rhombohedral CrHf3Se8 (R-3m), at a temperature of 600 K / r2SCAN+rVV10 / median v_g (heat carriers, lowest-κ direction): 1.2 km s⁻¹ / median lifetime of the phonons responsible for heat conduction along the hardest heat-flow direction: 19 ps